1. ZrIr$_{2}$Pt (P4/mmm): vdW-DF DOS near E$_{F}$ (about ±0.4 eV) 0.568 states/eV per atom
2. MgLaPt (P4/nmm), substitutional silver on the magnesium site, 1 out of 8: GGA-PBEsol DOS near E$_{F}$ (about ±0.4 eV) 0.624 states/eV per atom
3. WMo$_{2}$VTe$_{8}$ (Pmm2): HSE06 hybrid DFT DOS near E$_{F}$ (about ±0.4 eV) 0.261 states/eV per atom, near-E$_{F}$ spin polarization -21.83 %, largest on-site spin moment 1.669 μ_B
4. ordered Y$_{2}$Si$_{0.5}$Ge$_{0.5}$S (I$\bar{4}$m2), substitutional bismuth on the germanium site, 1 out of 4: HSE06 hybrid DFT DOS near E$_{F}$ (about ±0.4 eV) 0.123 states/eV per atom
5. Fe$_{3}$Co$_{3}$Ni$_{4}$ (P3m1): HSE06 hybrid DFT DOS near E$_{F}$ (about ±0.4 eV) 0.449 states/eV per atom, near-E$_{F}$ spin polarization -54.20 %, largest on-site spin moment 3.102 μ_B
6. PtPd$_{4}$Cu$_{4}$ (I4/mmm): HSE06 hybrid DFT DOS near E$_{F}$ (about ±0.4 eV) 0.439 states/eV per atom
7. La$_{4}$GeAs$_{2}$ (I$\bar{4}$2d), substitutional lead on the germanium site, 1 out of 4: HSE12 DOS near E$_{F}$ (about ±0.4 eV) 0.604 states/eV per atom
8. Sc$_{2}$Hf$_{3}$NbN$_{6}$ (C2/m): r2SCAN meta-GGA DOS near E$_{F}$ (about ±0.4 eV) 0.247 states/eV per atom
9. MoWTe4 (Pmn21): rVV10 DOS near E$_{F}$ (about ±0.4 eV) 0.326 states/eV per atom, MoTe$_{2}$–WTe$_{2}$ mixing energy (P21/m endmembers as reference) -0.006 meV atom⁻¹
10. ordered Hf$_{2.5}$Zr$_{0.5}$AlC (Amm2): r2SCAN meta-GGA DOS near E$_{F}$ (about ±0.4 eV) 0.524 states/eV per atom, Zr$_{3}$AlC–Hf$_{3}$AlC mixing energy (Cmcm endmembers as reference) 0.105 meV atom⁻¹
11. Pd4Ag (R-3m), neutral Pd vacancy (next to 3 Ag and 9 Pd), 35-atom cell: r2SCAN meta-GGA DOS near E$_{F}$ (about ±0.4 eV) 1.339 states/eV per atom
12. N₆NbTiW₄ (Pmm2, orthorhombic), S_N defect (site 1 of 4), 1 in every 12 substituted: HSE03+SOC DOS near E$_{F}$ (about ±0.4 eV) 0.372 states/eV per atom
13. Ca$_{2}$ScPt$_{7}$P$_{3}$ (I$\bar{4}$m2), neutral scandium on the platinum site (site 2 of 4), 26-atom simulation cell: OFR2 DOS near E$_{F}$ (about ±0.4 eV) 0.348 states/eV per atom
14. La$_{3}$NiAl$_{5}$ (P31m), substitutional germanium on the aluminum site (9-fold site), 1 out of 15: r2SCAN meta-GGA DOS near E$_{F}$ (about ±0.4 eV) 0.587 states/eV per atom
15. 9R-barium ruthenate (R$\bar{3}$m): HSE06 hybrid DFT DOS near E$_{F}$ (about ±0.4 eV) 0.354 states/eV per atom
16. HfPd$_{5}$Cu$_{2}$ (C2/m), neutral palladium on the copper site, 32-atom simulation cell: HISS DOS near E$_{F}$ (about ±0.4 eV) 0.126 states/eV per atom